rev-vdW-DF2 run on clean monoclinic HfO2(001), ordered monolayer of the thiol C11H22S (R-SH → RS* + H*, R = undec-10-enyl, H* on a surface anion), coverage 3.79 molecules nm⁻², 1 per surface cell (remark: not checked against measurements; the surface may rebuild to a lower form) finished: reaction energy per molecule (from the uncoated surface and the gas, negative if favourable) = -2.29 eV, reaction energy per area (from the uncoated surface and the gas, negative if favourable) = -8.7 eV/nm²
BEEF-vdW on rev-vdW-DF2 geometries run on bare RuAl(110), ordered monolayer of the thiol C7H8S (R-SH → RS* + ½ H2, R = benzyl), 3.19 molecules per nm², 2 per cell (remark: not checked against measurements; r2SCAN+rVV10's magnetism here may be an artefact; a ring has leant over, and binds through its carbons) finished: reaction energy per molecule (from the uncoated surface and the gas, negative if favourable) = -2.01 eV
rev-vdW-DF2 run on clean Ag(111), ordered monolayer of the thiol C11H25NS (R-SH → RS* + ½ H2, R = 11-aminoundecyl), coverage 5.56 molecules nm⁻², 2 per surface cell (remark: not checked against measurements; without the metal adatoms that real thiolates bind) finished: reaction energy per molecule (from the uncoated surface and the gas, negative if favourable) = -1.64 eV, reaction energy per area (from the uncoated surface and the gas, negative if favourable) = -9.1 eV/nm²
BEEF-vdW on rev-vdW-DF2 geometries run on bare Ni(111), ordered monolayer of the phosphonic acid C8H19O3P (R-PO(OH)2 → RPO3H* + ½ H2, R = octyl), 3.21 molecules per nm², 1 per cell (remark: not checked against measurements) finished: reaction energy per molecule (from the uncoated surface and the gas, negative if favourable) = -1.55 eV, work function of the uncoated surface = 5.28 eV
rev-vdW-DF2 run on adsorbate-free NiAl(110), ordered monolayer of the sulfonic acid C6H6O3S (R-SO3H → RSO3* + ½ H2, R = phenyl), coverage 3.46 molecules nm⁻², 2 per surface cell (remark: not checked against measurements) finished: reaction energy per molecule (from the uncoated surface and the gas, negative if favourable) = -2.03 eV, reaction energy per area (from the uncoated surface and the gas, negative if favourable) = -7.0 eV/nm², work function of the uncoated surface = 4.91 eV
optB88-vdW on rev-vdW-DF2 geometries run on clean Cu(110), ordered monolayer of the thiol C18H38S (R-SH → RS* + ½ H2, R = octadecyl), coverage 4.46 molecules nm⁻², 2 per surface cell (remark: not checked against measurements; without the metal adatoms that real thiolates bind; a thicker slab binds a little more weakly) finished: reaction energy per molecule (from the uncoated surface and the gas, negative if favourable) = -3.57 eV